Computed values

[mBEEF] rhombohedral BaTiO3 [R3m, rhombohedral], biaxial ε∥ = +2%, (10-10) plane: total energy per atom referenced to zero strain = 5.601 meV atom⁻¹, ⟨σ∥⟩ (tension positive) = 3.326 GPa
[r2SCAN] hexagonal ZnSe, biaxial ε∥ = -1%, (11-20) plane: total energy per atom referenced to zero strain = 1.813 meV atom⁻¹, ⟨σ∥⟩ (tension positive) = -1.196 GPa
[r2SCAN+rVV10] HfZrTi2Ni4Ge4 [Pm, monoclinic], applied [010]–[001] shear of +1.12%: total energy per atom referenced to zero strain = 0.572 meV atom⁻¹, shear stress τ = 1.051 GPa
[r2SCAN] GaNbO4 [C2/m, monoclinic], biaxial ε∥ = +1.5%, (010) plane: total energy per atom referenced to zero strain = 5.216 meV atom⁻¹, ⟨σ∥⟩ (tension positive) = 4.317 GPa
[PBEsol] AlIn3P4 [P-43m, cubic], -1% [111] uniaxial strain: total energy per atom referenced to zero strain = 0.859 meV atom⁻¹, uniaxial stress σ (positive in tension) = -1.142 GPa
[r2SCAN] TiRuAl2 [F-43m, cubic], +2.4% biaxial strain parallel to (001), zero out-of-plane strain: total energy per atom referenced to zero strain = 16.73 meV atom⁻¹, ⟨σ∥⟩ (tension positive) = 7.702 GPa
[SCAN+rVV10] Al2AsSb [P-4m2, tetragonal], biaxial ε∥ = -2.4%, (001) plane: total energy per atom referenced to zero strain = 9.979 meV atom⁻¹, ⟨σ∥⟩ (tension positive) = -2.636 GPa
[SevenNet-0 (machine-learned potential)] Na3HF2 [Immm, orthorhombic], +0.8% [001] uniaxial strain: total energy per atom referenced to zero strain = 0.149 meV atom⁻¹, uniaxial stress σ (positive in tension) = 0.446 GPa